Crystal & Space group & Method & Result \\
\hline
Y$_2$MnIr$_3$Ge$_4$ & No. 115 & r2SCAN meta-GGA & Y 4d electron count per atom (filled states) 2.0; centroid of the occupied Y 4d PDOS (E$_{F}$ = 0) -2.68 eV; Mn 3d electron count per atom (filled states) 5.6; centroid of the occupied Mn 3d PDOS (E$_{F}$ = 0) -3.00 eV; Ir 5d electron count per atom (filled states) 8.1; centroid of the occupied Ir 5d PDOS (E$_{F}$ = 0) -3.11 eV \\
TaS2 & R-3m & r2SCAN+rVV10 & ρλ along the worst axis 151 ×10⁻¹⁶ Ω m² \\
FeFrS$_{2}$ & C2/c, No. 15 & r2SCAN with spin–orbit coupling & magnetic anisotropy constant K 0.15 MJ/m³; anisotropy energy E$_{ani}$ 0.12 meV per magnetic atom \\
ScPt9Sn2 & P4/mmm & r2SCAN meta-GGA & ρλ along the worst axis 23.9 ×10⁻¹⁶ Ω m² \\
Hf4InC2P & P-6m2 & r2SCAN meta-GGA & ρλ along the worst axis 90.0 ×10⁻¹⁶ Ω m² \\
Ag$_{5}$Zr$_{3}$ & P4/mmm, No. 123 & r2SCAN meta-GGA & C$_{11}$ 127 GPa; C$_{12}$ 88.8 GPa; C$_{13}$ 93.6 GPa; C$_{33}$ 115 GPa; C$_{44}$ 63.6 GPa; C$_{66}$ 55.7 GPa \\
AsGeLa$_{4}$N & Cmcm, No. 63 & r2SCAN+rVV10 & avg. Bader charge (La) 1.41 e; avg. Bader charge (Ge) -2.02 e; avg. Bader charge (As) -1.86 e; avg. Bader charge (N) -1.78 e \\
IrRuSi$_{2}$Y & I$\bar{4}$m2, No. 119 & r2SCAN meta-GGA & Y 4d electron count per atom (filled states) 2.0; centroid of the occupied Y 4d PDOS (E$_{F}$ = 0) -2.94 eV; Ru 4d electron count per atom (filled states) 7.6; centroid of the occupied Ru 4d PDOS (E$_{F}$ = 0) -2.69 eV; Ir 5d electron count per atom (filled states) 8.1; centroid of the occupied Ir 5d PDOS (E$_{F}$ = 0) -3.59 eV \\